## Cu2AgZn in P4/mmm
MACE-MPA-0 (machine-learned potential) results
lowest zone-center optical phonon frequency (negative if imaginary): 107.2 cm-1

## Ir2SrAs2 in I4/mmm, no. 139
HSE06 results
lowest zone-center optical phonon frequency (negative if imaginary): 89.24 cm-1

## In2NP in P3m1, no. 156
PBEsol results
lowest zone-center optical phonon frequency (negative if imaginary): 30.45 cm-1

## AlHf4 in I4/m, no. 87
PBEsol results
lowest zone-center optical phonon frequency (negative if imaginary): 65.46 cm-1
basal-plane ρe-ph at room temperature: 88.93 micro-ohm cm
ρc (phonon-limited, 300 K): 72.17 micro-ohm cm
electron-phonon coupling constant λ: 0.898
electron mean free path λ (300 K): 1.680 nm

## CdZn5S2Se4 in P1, no. 1
Stillinger-Weber (force field) results
lowest zone-center optical phonon frequency (negative if imaginary): 82.81 cm-1

## SrIrCuZn in R3m, -1.5% uniaxial strain along [1-100]
r2SCAN results
lowest zone-center optical phonon frequency (negative if imaginary): 62.74 cm-1

## Li2HOCl in P4mm, no. 99
rVV10 results
lowest zone-center optical phonon frequency (negative if imaginary): 185.5 cm-1

## AlZn2Rh in I-4m2, no. 119
PET-OMat-S (machine-learned potential) results
lowest zone-center optical phonon frequency (negative if imaginary): 113.3 cm-1